Computed values

| Crystal | Symmetry | Method | Volume [Å³/atom] |
|---|---|---|---|
| Sc2ZrTiAu8 | I4/mmm | r2SCAN | 18.1 |